Simulation summary

Task: estimate the transition-state theory on HSE06-D3(BJ)//r²SCAN+rVV10 result for the reaction O-H* + VCl4 → O-VCl3* + HCl (first ligand exchange) on hydroxylated α-Al₂O₃(0001) surface (15.3 bridging OH nm⁻²) (slab model with a 1.37 nm² lateral cell) (remark: r2SCAN+rVV10 missed its lab check on barriers; other bonds change too).
Answer: log10(k/s⁻¹) from the adsorbed state at 100 °C -3.0, log10(k/s⁻¹) from the adsorbed state at 200 °C 0.4, log10(k/s⁻¹) from the adsorbed state at 300 °C 2.6 and log10(k/s⁻¹) from the adsorbed state at 400 °C 4.2

Task: estimate the ωB97M-V/SMD//B3LYP-D4 result for the second intermediate in Ga–P bond cleavage of Ga(OH)₂(H₂O)-PH₂ (GaP cluster model) by H₃PO₄ in water (2 further explicit waters, etchant at 1 mol/L, a path on which the metal first binds the new group; at this point: with the bond whole and a new group other than water on the metal).
Answer: Wiberg bond index of the Ga–P bond to the leaving group 0.46, IAO net charge q(Ga) of the central atom 1.22 e and intrinsic atomic orbital (IAO) charge of the departing phosphorus 0.23 e